[r2SCAN+rVV10] 5-layer stack of WSe2 in AbA BcB CaC BcB CbC stacking, anion positions in capital letters, lowest atomic plane first (remark: not checked against measurements): change in average atomic-site electrostatic potential from layer 4 to layer 5 (numbered from the bottom up) = -6.8 mV, charge transfer (CT) in electrons from lower layer 4 to upper layer 5 = 0.11 ×10¹² cm⁻²